Simulation summary

ordered Zr0.2Ti0.8N in I4/m, #87, +1.2% uniaxial strain parallel to [100]
functional: PET-MAD-S 1.6 (machine-learned potential)
cell volume per atom: 10.2 Å³ per atom

Pd6Ge2Si in P-62m, #189, P-62m-ordered, unlike-pair fraction 42%
functional: PBE
cell volume per atom: 15.1 Å³ per atom

CaLaTi2O6 in Fm-3m, #225
functional: MACE-MPA-0 (machine-learned potential)
cell volume per atom: 12.1 Å³ per atom

Bi5Sb3 in R3m, #160, -1.6% uniaxial strain parallel to [11-20]
functional: PBE
cell volume per atom: 35.0 Å³ per atom

HfZrO4 in P-4m2, -1.5% biaxial strain in the (100) plane
functional: WC
cell volume per atom: 10.8 Å³ per atom

Ta2NbGe6 in C222, +1% biaxial strain in the (010) plane
functional: PBEsol
cell volume per atom: 16.1 Å³ per atom

GaB5P6 in Cm, #8
functional: PET-OMAD-S (machine-learned potential)
cell volume per atom: 12.8 Å³ per atom

TaMoC2 in P-6m2, #187, at a pressure of 3 GPa
functional: PBEsol
cell volume per atom: 10.4 Å³ per atom